First-principles data

Calculations on Zn2NI (P3m1) with PBE+D3(BJ) (remark: without LO-TO splitting) yield a maximum zone-center phonon frequency (no LO-TO splitting) of 582 cm⁻¹.
Calculations on NaCuO (No. 139) with LDA+U yield a theoretical lowest direct bandgap of 1.724 eV.
With LAK, we obtain for tetragonal LaOCl (+4.5% biaxial strain parallel to (100), zero out-of-plane strain) (remark: doubtful) a hole effective mass (harmonic mean over directions) of 1.425 m₀.
Calculations on FeCo$_{2}$Sn$_{3}$ (No. 65) (-0.5% axial strain in the [100] direction) with DFT (PBEsol) yield a DOS near E$_{F}$ (about ±0.2 eV) of 1.041 states/eV per atom, a spin polarisation near the Fermi level of -60.63 %, a max. atomic spin moment m$_{s}$ of 1.409 μB, a total energy per atom referenced to zero strain of 0.254 meV/atom and an applied uniaxial stress (σ > 0 for tension) of -0.944 GPa.